{"formula": "InGaZnO4 in a low-density amorphous state at 4.75 g/cm³", "case": "In atom (bonded to 5 O and 1 H; to 6 O without the defect; 2.28 Å from the defect) at an O vacancy holding one H (charge +1; as H on metal; the missing O was bonded to 2 In and 1 Ga; nearest metals Ga at 1.8 Å, In at 2.3 Å, In at 2.4 Å, Ga at 3.3 Å and Zn at 3.4 Å)", "xc": "r2SCAN", "remark": "not checked against measurements; a learned potential made the glass; without the cell's charged background, about 0.2 eV higher per unit of positive charge; with the core hole its sign may differ", "ΔE_B(In 1s, initial state) with respect to the pristine-film In average [eV]": 0.65, "In 1s BE shift (initial state only, same atom, defective minus pristine) [eV]": 0.70}